HSE06 predicts that Rh3Cu2 (R-3m, No. 166) has a volume of 13 Å³ per atom.
PET-MAD-S 1.6 (machine-learned potential) gives TaTiNb4Ge4 (P4/m, No. 83) (ε_biax = +1.5% in the (110) plane) a volume of 17 Å³ per atom.